Computed values

| Compound | Symmetry | Functional | Mean electron effective mass [electron masses] |
|---|---|---|---|
| SrCrO4 | P21/c | r²SCAN | 9.70 |
| SmErNCl3 | C2/m | r²SCAN+rVV10 | 1.60 |
| TiICl2 | Amm2 | r²SCAN+U+rVV10 | 9.30 |
| rhombohedral Bi6MnSe10 | R-3m | r²SCAN+rVV10 | 0.22 |
| tetragonal Sr8AuSb5 | I-4 | r²SCAN+rVV10 | 2.70 |
| monoclinic TlH4Cl | C2/m | r²SCAN+rVV10 | 0.64 |
| Cs2TiO(P2O7) | Pnma | r²SCAN | 10.00 |
| triclinic C19H11NO2RuS | P-1 | r²SCAN+rVV10 | 6.00 |
| rock-salt barium monoselenide | - | r²SCAN+rVV10 | 0.42 |
| orthorhombic RaPb(SO4)2 | Pmc21 | r²SCAN | 1.00 |
| monoclinic KNa2Ag3Cl6 | C2/m | r²SCAN+rVV10 | 0.38 |
| trigonal Cs3Zn2PaO6 | P-3m1 | r²SCAN | 1.30 |
| triclinic FeH10C8O12 | P-1 | r²SCAN+U+rVV10 | 3.30 |
| orthorhombic KPaUO6 | Imma | r²SCAN | 28.00 |
| triclinic C12H7Br3O | P-1 | r²SCAN+rVV10 | 2.30 |
| Sr2GaTaO6 | C2/m | r²SCAN | 1.60 |